Calculated properties

Within transition-state theory on PBEsol, S_1 on Mo(211) (remark: the same calculation in r2SCAN+rVV10 missed its lab check on barriers; the prefactor is assumed, and may be tenfold off) is found to have a site-to-site jump frequency per path along the easiest direction at 25 °C of 6.2e+06 s⁻¹, a site-to-site jump frequency per path along the easiest direction at 100 °C of 1.2e+08 s⁻¹, a site-to-site jump frequency per path along the easiest direction at 250 °C of 4.1e+09 s⁻¹ and a site-to-site jump frequency per path along the easiest direction at 400 °C of 3.1e+10 s⁻¹.
a single Pd adatom on Ru(10-10) was studied in transition-state theory on RPBE with PBEsol's prefactor (remark: the same calculation in r2SCAN+rVV10 missed its lab check on barriers; the program warned about an electronic state; the slab's magnetism may be an artefact), where its site-to-site jump frequency per path along the easiest direction at 25 °C equals 5.1e+07 s⁻¹, its site-to-site jump frequency per path along the easiest direction at 100 °C equals 5.2e+08 s⁻¹, its site-to-site jump frequency per path along the easiest direction at 250 °C equals 7.4e+09 s⁻¹ and its site-to-site jump frequency per path along the easiest direction at 400 °C equals 3.2e+10 s⁻¹.
isolated Ir_ad on Au(111) (biaxial tension, ε = 1.5%) was studied in transition-state theory on RPBE with r2SCAN+rVV10's prefactor (remark: not checked against measurements; functionals disagree on its spin; only a scale, as the barrier is under 3 kT), where its site-to-site jump frequency per path along the easiest direction at 250 °C equals 1.4e+11 s⁻¹ and its site-to-site jump frequency per path along the easiest direction at 400 °C equals 2.7e+11 s⁻¹.
a single Ge adatom on clean tetragonal W2N(001) (β-Mo2N structure) was studied in transition-state theory on rev-vdW-DF2 (remark: the same calculation in r2SCAN+rVV10 missed its lab check on barriers; the surface is metastable, as it has a lower form), where its site-to-site jump frequency per path along the easiest direction at 25 °C equals 1.1e-11 s⁻¹, its site-to-site jump frequency per path along the easiest direction at 100 °C equals 5.9e-07 s⁻¹, its site-to-site jump frequency per path along the easiest direction at 250 °C equals 0.15 s⁻¹ and its site-to-site jump frequency per path along the easiest direction at 400 °C equals 150 s⁻¹.
Within transition-state theory on r2SCAN+rVV10 with RPBE's prefactor, a single Ti adatom on Co(0001) under 1.5% of biaxial compression (remark: not checked against measurements) is found to have a site-to-site jump frequency per path along the easiest direction at 25 °C of 5.9e+10 s⁻¹ and a site-to-site jump frequency per path along the easiest direction at 100 °C of 1.3e+11 s⁻¹.
Bi_1 on W(211) was studied in transition-state theory on r2SCAN+rVV10 with PBEsol's prefactor (remark: this method missed its lab check on barriers; the program warned about an electronic state; the slab's magnetism may be an artefact), where its site-to-site jump frequency per path along the easiest direction at 25 °C equals 1e+06 s⁻¹, its site-to-site jump frequency per path along the easiest direction at 100 °C equals 1.7e+07 s⁻¹, its site-to-site jump frequency per path along the easiest direction at 250 °C equals 4e+08 s⁻¹ and its site-to-site jump frequency per path along the easiest direction at 400 °C equals 2.3e+09 s⁻¹.
a Sb monomer on the bare TiN(111) surface with Ti termination was studied in transition-state theory on rev-vdW-DF2 (remark: the same calculation in r2SCAN+rVV10 missed its lab check on barriers; the search for paths was incomplete; the program warned about an electronic state; only a scale, as the barrier is under 3 kT), where its site-to-site jump frequency per path along the easiest direction at 100 °C equals 8.3e+10 s⁻¹, its site-to-site jump frequency per path along the easiest direction at 250 °C equals 1.8e+11 s⁻¹ and its site-to-site jump frequency per path along the easiest direction at 400 °C equals 2.8e+11 s⁻¹.
Within transition-state theory on RPBE, an isolated Mo adatom on Al(111) whose top layer contains In at a fraction of 1/4 (remark: not checked against measurements; the adatom is metastable, as it's lower once it enters or rearranges the surface; functionals disagree on its spin; the added element's arrangement is assumed; the prefactor is assumed, and may be tenfold off) is found to have a site-to-site jump frequency per path along the easiest direction at 25 °C of 0.79 s⁻¹, a site-to-site jump frequency per path along the easiest direction at 100 °C of 390 s⁻¹, a site-to-site jump frequency per path along the easiest direction at 250 °C of 490000 s⁻¹ and a site-to-site jump frequency per path along the easiest direction at 400 °C of 2.7e+07 s⁻¹.
isolated Ni_ad on Cu(111) (biaxial tension, ε = 3%) was studied in transition-state theory on r2SCAN+rVV10 (remark: not checked against measurements; only a scale, as the barrier is under 3 kT), where its site-to-site jump frequency per path along the easiest direction at 25 °C equals 2.2e+11 s⁻¹, its site-to-site jump frequency per path along the easiest direction at 100 °C equals 3.5e+11 s⁻¹, its site-to-site jump frequency per path along the easiest direction at 250 °C equals 5.9e+11 s⁻¹ and its site-to-site jump frequency per path along the easiest direction at 400 °C equals 7.9e+11 s⁻¹.
an isolated chromium adatom supported on monolayer hexagonal BN was studied in transition-state theory on HSE06//r2SCAN+rVV10 (remark: the same calculation in r2SCAN+rVV10 missed its lab check on barriers; the prefactor is assumed, and may be tenfold off; only a scale, as the barrier is under 3 kT), where its site-to-site jump frequency per path along the easiest direction at 25 °C equals 4.7e+12 s⁻¹, its site-to-site jump frequency per path along the easiest direction at 100 °C equals 6.3e+12 s⁻¹, its site-to-site jump frequency per path along the easiest direction at 250 °C equals 9.3e+12 s⁻¹ and its site-to-site jump frequency per path along the easiest direction at 400 °C equals 1.2e+13 s⁻¹.
an adsorbed Cr monomer on ML 1T-PtS2 was studied in transition-state theory on PBEsol with r2SCAN+rVV10's prefactor (remark: the same calculation in r2SCAN+rVV10 missed its lab check on barriers; a closer site of lower spin may have been missed), where its site-to-site jump frequency per path along the easiest direction at 25 °C equals 1.1e+08 s⁻¹, its site-to-site jump frequency per path along the easiest direction at 100 °C equals 8.8e+08 s⁻¹, its site-to-site jump frequency per path along the easiest direction at 250 °C equals 9.2e+09 s⁻¹ and its site-to-site jump frequency per path along the easiest direction at 400 °C equals 3.4e+10 s⁻¹.
Within transition-state theory on rev-vdW-DF2 with r2SCAN+rVV10's prefactor, an isolated Mn atom adsorbed on graphene at +1.5% biaxial strain (remark: the same calculation in r2SCAN+rVV10 missed its lab check on barriers; only a scale, as the barrier is under 3 kT) is found to have a site-to-site jump frequency per path along the easiest direction at 25 °C of 4.5e+11 s⁻¹, a site-to-site jump frequency per path along the easiest direction at 100 °C of 6.8e+11 s⁻¹, a site-to-site jump frequency per path along the easiest direction at 250 °C of 1.1e+12 s⁻¹ and a site-to-site jump frequency per path along the easiest direction at 400 °C of 1.4e+12 s⁻¹.
Within transition-state theory on RPBE with PBEsol's prefactor, Ti_1 on Rh(110) (remark: the same calculation in r2SCAN+rVV10 missed its lab check on barriers; the adatom is metastable, as it's lower once it enters or rearranges the surface; only a scale, as the barrier is under 3 kT) is found to have a site-to-site jump frequency per path along the easiest direction at 25 °C of 1.1e+11 s⁻¹, a site-to-site jump frequency per path along the easiest direction at 100 °C of 1.9e+11 s⁻¹, a site-to-site jump frequency per path along the easiest direction at 250 °C of 3.5e+11 s⁻¹ and a site-to-site jump frequency per path along the easiest direction at 400 °C of 4.8e+11 s⁻¹.
Within transition-state theory on r2SCAN+rVV10 with RPBE's prefactor, a single Co adatom on Ni(100) (remark: this method missed its lab check on barriers) is found to have a site-to-site jump frequency per path along the easiest direction at 25 °C of 1.4 s⁻¹, a site-to-site jump frequency per path along the easiest direction at 100 °C of 470 s⁻¹, a site-to-site jump frequency per path along the easiest direction at 250 °C of 340000 s⁻¹ and a site-to-site jump frequency per path along the easiest direction at 400 °C of 1.3e+07 s⁻¹.
Within transition-state theory on RPBE with PBEsol's prefactor, a single Al adatom on Hf(0001) (remark: the same calculation in r2SCAN+rVV10 missed its lab check on barriers; the slab's magnetism may be an artefact) is found to have a site-to-site jump frequency per path along the easiest direction at 25 °C of 1.9e+09 s⁻¹, a site-to-site jump frequency per path along the easiest direction at 100 °C of 9e+09 s⁻¹, a site-to-site jump frequency per path along the easiest direction at 250 °C of 5.4e+10 s⁻¹ and a site-to-site jump frequency per path along the easiest direction at 400 °C of 1.4e+11 s⁻¹.
Within transition-state theory on rev-vdW-DF2 with r2SCAN+rVV10's prefactor, a single Ru adatom on 1.5%-biaxially-tensile-strained monolayer WS2 (remark: the same calculation in r2SCAN+rVV10 missed its lab check on barriers) is found to have a site-to-site jump frequency per path along the easiest direction at 25 °C of 5.8e-06 s⁻¹, a site-to-site jump frequency per path along the easiest direction at 100 °C of 0.032 s⁻¹, a site-to-site jump frequency per path along the easiest direction at 250 °C of 610 s⁻¹ and a site-to-site jump frequency per path along the easiest direction at 400 °C of 140000 s⁻¹.
Within transition-state theory on r2SCAN+rVV10, a Zn monomer on bare GaAs(110) (remark: this method missed its lab check on barriers; a lower route may have been missed) is found to have a site-to-site jump frequency per path along the easiest direction at 25 °C of 98 s⁻¹, a site-to-site jump frequency per path along the easiest direction at 100 °C of 13000 s⁻¹, a site-to-site jump frequency per path along the easiest direction at 250 °C of 3.4e+06 s⁻¹ and a site-to-site jump frequency per path along the easiest direction at 400 °C of 7.5e+07 s⁻¹.
a single W adatom on 1.5%-biaxially-tensile-strained monolayer WSe2 was studied in transition-state theory on PBEsol with r2SCAN+rVV10's prefactor (remark: the same calculation in r2SCAN+rVV10 missed its lab check on barriers; a closer site of lower spin may have been missed; the adatom is metastable, as it's lower once it enters or rearranges the surface), where its site-to-site jump frequency per path along the easiest direction at 25 °C equals 12000 s⁻¹, its site-to-site jump frequency per path along the easiest direction at 100 °C equals 640000 s⁻¹, its site-to-site jump frequency per path along the easiest direction at 250 °C equals 6.1e+07 s⁻¹ and its site-to-site jump frequency per path along the easiest direction at 400 °C equals 7.6e+08 s⁻¹.
an Au monomer on the bare WC(0001) surface with W termination was studied in transition-state theory on rev-vdW-DF2 with r2SCAN+rVV10's prefactor (remark: the same calculation in r2SCAN+rVV10 missed its lab check on barriers), where its site-to-site jump frequency per path along the easiest direction at 25 °C equals 8.3e+07 s⁻¹, its site-to-site jump frequency per path along the easiest direction at 100 °C equals 6e+08 s⁻¹, its site-to-site jump frequency per path along the easiest direction at 250 °C equals 5.7e+09 s⁻¹ and its site-to-site jump frequency per path along the easiest direction at 400 °C equals 2e+10 s⁻¹.
a single Bi adatom on F-terminated Si(111) (one F per surface Si atom) was studied in transition-state theory on HSE06//r2SCAN+rVV10 (remark: the same calculation in r2SCAN+rVV10 missed its lab check on barriers; the adatom is metastable, as it's lower once it enters or rearranges the surface; an idealized termination; the prefactor is assumed, and may be tenfold off; only a scale, as the barrier is under 3 kT), where its site-to-site jump frequency per path along the easiest direction at 25 °C equals 6e+12 s⁻¹, its site-to-site jump frequency per path along the easiest direction at 100 °C equals 7.5e+12 s⁻¹, its site-to-site jump frequency per path along the easiest direction at 250 °C equals 1.1e+13 s⁻¹ and its site-to-site jump frequency per path along the easiest direction at 400 °C equals 1.4e+13 s⁻¹.
a single Co adatom on Ta(110) with Co in a quarter of its top layer was studied in transition-state theory on RPBE with PBEsol's prefactor (remark: not checked against measurements; it's partly embedded in the top layer; functionals disagree on its spin; the slab's magnetism may be an artefact; the added element's arrangement is assumed), where its site-to-site jump frequency per path along the easiest direction at 25 °C equals 3.4e-05 s⁻¹, its site-to-site jump frequency per path along the easiest direction at 100 °C equals 0.098 s⁻¹, its site-to-site jump frequency per path along the easiest direction at 250 °C equals 850 s⁻¹ and its site-to-site jump frequency per path along the easiest direction at 400 °C equals 130000 s⁻¹.
a single Sn adatom on Pd(111) was studied in transition-state theory on PBEsol (remark: the same calculation in r2SCAN+rVV10 missed its lab check on barriers; only a scale, as the barrier is under 3 kT), where its site-to-site jump frequency per path along the easiest direction at 400 °C equals 1.7e+11 s⁻¹.
Within transition-state theory on r2SCAN+rVV10, O_1 on Mg(0001) (remark: this method missed its lab check on barriers) is found to have a site-to-site jump frequency per path along the easiest direction at 25 °C of 0.012 s⁻¹, a site-to-site jump frequency per path along the easiest direction at 100 °C of 12 s⁻¹, a site-to-site jump frequency per path along the easiest direction at 250 °C of 36000 s⁻¹ and a site-to-site jump frequency per path along the easiest direction at 400 °C of 3e+06 s⁻¹.
a single Fe adatom on bare RuAl(110) was studied in transition-state theory on rev-vdW-DF2 (remark: the same calculation in r2SCAN+rVV10 missed its lab check on barriers), where its site-to-site jump frequency per path along the easiest direction at 25 °C equals 0.019 s⁻¹, its site-to-site jump frequency per path along the easiest direction at 100 °C equals 14 s⁻¹, its site-to-site jump frequency per path along the easiest direction at 250 °C equals 26000 s⁻¹ and its site-to-site jump frequency per path along the easiest direction at 400 °C equals 1.7e+06 s⁻¹.
Within transition-state theory on HSE06//r2SCAN+rVV10 with r2SCAN+rVV10's prefactor, an adsorbed In monomer on ML 1T-ZrS2 (remark: the same calculation in r2SCAN+rVV10 missed its lab check on barriers; the program warned about an electronic state; may depend on the cell and k-mesh; only a scale, as the barrier is under 3 kT) is found to have a site-to-site jump frequency per path along the easiest direction at 250 °C of 1.3e+11 s⁻¹ and a site-to-site jump frequency per path along the easiest direction at 400 °C of 2.2e+11 s⁻¹.
a single Ag adatom on Re(0001) was studied in transition-state theory on PBEsol with r2SCAN+rVV10's prefactor (remark: the same calculation in r2SCAN+rVV10 missed its lab check on barriers), where its site-to-site jump frequency per path along the easiest direction at 25 °C equals 1.1e+10 s⁻¹ and its site-to-site jump frequency per path along the easiest direction at 100 °C equals 2.9e+10 s⁻¹.
isolated Mn(ads) on biaxially strained Ti(0001) (ε = −1.5%, compressive) was studied in transition-state theory on PBEsol (remark: not checked against measurements; the adatom is metastable, as it's lower once it enters or rearranges the surface; a lower route may have been missed; the program warned about an electronic state; functionals disagree on its spin), where its site-to-site jump frequency per path along the easiest direction at 25 °C equals 4.1e+10 s⁻¹ and its site-to-site jump frequency per path along the easiest direction at 100 °C equals 1.1e+11 s⁻¹.
Ni_1 on Ag(110) was studied in transition-state theory on r2SCAN+rVV10 (remark: this method missed its lab check on barriers; the adatom is metastable, as it's lower once it enters or rearranges the surface), where its site-to-site jump frequency per path along the easiest direction at 25 °C equals 3.3e+07 s⁻¹, its site-to-site jump frequency per path along the easiest direction at 100 °C equals 3.1e+08 s⁻¹, its site-to-site jump frequency per path along the easiest direction at 250 °C equals 4.1e+09 s⁻¹ and its site-to-site jump frequency per path along the easiest direction at 400 °C equals 1.7e+10 s⁻¹.
a Mn monomer on bare TaC(100) was studied in transition-state theory on r2SCAN+rVV10 (remark: this method missed its lab check on barriers), where its site-to-site jump frequency per path along the easiest direction at 25 °C equals 6.2e+08 s⁻¹, its site-to-site jump frequency per path along the easiest direction at 100 °C equals 2.6e+09 s⁻¹, its site-to-site jump frequency per path along the easiest direction at 250 °C equals 1.3e+10 s⁻¹ and its site-to-site jump frequency per path along the easiest direction at 400 °C equals 3.3e+10 s⁻¹.
Within transition-state theory on HSE06//r2SCAN+rVV10 with r2SCAN+rVV10's prefactor, a Sn monomer on bare AlN(10-10) (remark: the same calculation in r2SCAN+rVV10 missed its lab check on barriers; assumes that the spin changes freely along the path) is found to have a site-to-site jump frequency per path along the easiest direction at 25 °C of 7.1e+07 s⁻¹, a site-to-site jump frequency per path along the easiest direction at 100 °C of 6.1e+08 s⁻¹, a site-to-site jump frequency per path along the easiest direction at 250 °C of 7.2e+09 s⁻¹ and a site-to-site jump frequency per path along the easiest direction at 400 °C of 2.8e+10 s⁻¹.
an adsorbed Zn monomer on ML 1T-HfS2 was studied in transition-state theory on rev-vdW-DF2 (remark: the same calculation in r2SCAN+rVV10 missed its lab check on barriers; the prefactor is assumed, and may be tenfold off; only a scale, as the barrier is under 3 kT), where its site-to-site jump frequency per path along the easiest direction at 25 °C equals 2e+12 s⁻¹, its site-to-site jump frequency per path along the easiest direction at 100 °C equals 3.2e+12 s⁻¹, its site-to-site jump frequency per path along the easiest direction at 250 °C equals 5.7e+12 s⁻¹ and its site-to-site jump frequency per path along the easiest direction at 400 °C equals 8.5e+12 s⁻¹.
the Cu adatom on pseudomorphic 2 ML Ag/Pt(111) was studied in transition-state theory on r2SCAN+rVV10 with PBEsol's prefactor (remark: not checked against measurements; the slab's magnetism may be an artefact; the added element's arrangement is assumed; only a scale, as the barrier is under 3 kT), where its site-to-site jump frequency per path along the easiest direction at 25 °C equals 2.3e+11 s⁻¹, its site-to-site jump frequency per path along the easiest direction at 100 °C equals 3.5e+11 s⁻¹, its site-to-site jump frequency per path along the easiest direction at 250 °C equals 5.8e+11 s⁻¹ and its site-to-site jump frequency per path along the easiest direction at 400 °C equals 7.6e+11 s⁻¹.